bilayer ZrTiS4 was studied in r2SCAN+rVV10, where its normal stiffness equals 65.8 GPa/nm, its shear stiffness equals 18.7 GPa/nm and its gap between the layers' outermost nuclei equals 2.919 Å.
bilayer CrP2S7 was studied in r2SCAN+rVV10, where its normal stiffness equals 32.0 GPa/nm, its shear stiffness equals 6.8 GPa/nm and its gap between the layers' outermost nuclei equals 2.689 Å.
Within r2SCAN+rVV10, bilayer Bi2TeSe2 is found to have a normal stiffness of 37.9 GPa/nm, a shear stiffness of 19.0 GPa/nm and a gap between the layers' outermost nuclei of 2.721 Å.
bilayer TaIrTe4 was studied in r2SCAN+rVV10, where its normal stiffness equals 54.6 GPa/nm, its shear stiffness equals 19.8 GPa/nm and its gap between the layers' outermost nuclei equals 2.782 Å.
Within r2SCAN+rVV10, bilayer LaHBr2 (remark: this method failed a lab check: normal stiffness) is found to have a normal stiffness of 37.8 GPa/nm.
Within r2SCAN+rVV10, bilayer ZrGeTe is found to have a normal stiffness of 40.7 GPa/nm, a shear stiffness of 45.3 GPa/nm and a gap between the layers' outermost nuclei of 2.869 Å.
bilayer TaCoTe4 was studied in r2SCAN+rVV10, where its normal stiffness equals 55.2 GPa/nm, its shear stiffness equals 19.4 GPa/nm and its gap between the layers' outermost nuclei equals 2.886 Å.
Within r2SCAN+rVV10, bilayer MnAs2Te4 is found to have a normal stiffness of 31.3 GPa/nm, a shear stiffness of 14.7 GPa/nm and a gap between the layers' outermost nuclei of 3.159 Å.
Within r2SCAN+rVV10, bilayer TiSe2 is found to have a normal stiffness of 66.4 GPa/nm, a shear stiffness of 22.3 GPa/nm and a gap between the layers' outermost nuclei of 3.057 Å.
Within r2SCAN+rVV10, bilayer VF4 (remark: this method failed a lab check: normal stiffness) is found to have a normal stiffness of 80.4 GPa/nm.
Within r2SCAN+rVV10, bilayer Nb2PdS6 is found to have a normal stiffness of 65.4 GPa/nm, a shear stiffness of 25.8 GPa/nm and a gap between the layers' outermost nuclei of 2.247 Å.
Within r2SCAN+rVV10, bilayer Zr5As2Te4 is found to have a normal stiffness of 44.0 GPa/nm, a shear stiffness of 16.8 GPa/nm and a gap between the layers' outermost nuclei of 3.264 Å.
Within r2SCAN+rVV10, bilayer GeSe (remark: this method failed a lab check: normal stiffness) is found to have a normal stiffness of 84.4 GPa/nm.
Within r2SCAN+rVV10, bilayer ZrTe2 is found to have a normal stiffness of 57.5 GPa/nm, a shear stiffness of 21.6 GPa/nm and a gap between the layers' outermost nuclei of 3.214 Å.
Within r2SCAN+rVV10, bilayer PdSeS is found to have a normal stiffness of 77.5 GPa/nm, a shear stiffness of 22.6 GPa/nm and a gap between the layers' outermost nuclei of 2.393 Å.
bilayer Pb5S2I6 was studied in r2SCAN+rVV10 (remark: this method failed a lab check: normal stiffness), where its normal stiffness equals 55.2 GPa/nm.
bilayer Bi2SeS2 was studied in r2SCAN+rVV10, where its normal stiffness equals 38.8 GPa/nm, its shear stiffness equals 17.3 GPa/nm and its gap between the layers' outermost nuclei equals 2.747 Å.
bilayer Lu2CCl2 was studied in r2SCAN+rVV10 (remark: this method failed a lab check: normal stiffness), where its normal stiffness equals 49.6 GPa/nm.
Within r2SCAN+rVV10, bilayer NbSe2I2 is found to have a normal stiffness of 35.9 GPa/nm, a shear stiffness of 8.3 GPa/nm and a gap between the layers' outermost nuclei of 2.639 Å.
bilayer As2PO5(OH) was studied in r2SCAN+rVV10 (remark: this method failed a lab check: normal stiffness), where its normal stiffness equals 44.9 GPa/nm.
bilayer ReSeS was studied in r2SCAN+rVV10, where its normal stiffness equals 54.2 GPa/nm, its shear stiffness equals 13.9 GPa/nm and its gap between the layers' outermost nuclei equals 2.605 Å.
Within r2SCAN+rVV10, bilayer Sb2S2O (remark: this method failed a lab check: normal stiffness) is found to have a normal stiffness of 77.3 GPa/nm.
bilayer NbSe2 was studied in r2SCAN+rVV10, where its normal stiffness equals 72.0 GPa/nm, its shear stiffness equals 22.8 GPa/nm and its gap between the layers' outermost nuclei equals 3.035 Å.
bilayer NbOsSe4 was studied in r2SCAN+rVV10, where its normal stiffness equals 58.7 GPa/nm, its shear stiffness equals 20.9 GPa/nm and its gap between the layers' outermost nuclei equals 2.666 Å.
bilayer Nb3TeI7 was studied in r2SCAN+rVV10 (remark: this method failed a lab check: normal stiffness), where its normal stiffness equals 45.3 GPa/nm.